PBE+D2 predicts that a (001)-oriented surface of tetragonal Al2Ga [I4/mmm] (17.6 Å thick film) has a N(E) within ~0.2 eV of EF of 0.405 states/eV per atom.
PW91 predicts that hexagonal SnCu3 [P6_3/mmc] has a N(E) within ~0.4 eV of EF of 0.256 states/eV per atom.